{"compound": "CsHS", "space_group": "I4/m", "system": "Cl substituting for S, 1 in 8", "method": "r2SCAN", "unit cell dimension c [Å]": 9.045, "average nearest-neighbor distance at the doped site [Å]": 2.750, "ΔV/V (per-atom volumes) [%]": 0.278}
{"compound": "intermetallic CoPt2Ni", "space_group": "Pmm2", "method": "r2SCAN", "density of electronic states g(E) within roughly 0.4 eV on either side of the Fermi level [states/eV per atom]": 0.923, "spin polarization P close to the Fermi level [%]": -62.82, "highest spin magnetic moment among all atomic sites [μB]": 2.183}
{"compound": "intermetallic MgZrSn", "system": "(001) film, approximately 8 Å thick, indexed in the ordered unit cell, with Si on the outermost Sn sites", "method": "LDA", "vacuum work function [eV]": 4.21}
{"compound": "intermetallic SrNiCuZn", "space_group": "R3m", "system": "Co-on-Ni substitution, substitution level 1/8", "method": "PBEsol", "density of electronic states g(E) within roughly 0.4 eV on either side of the Fermi level [states/eV per atom]": 0.547}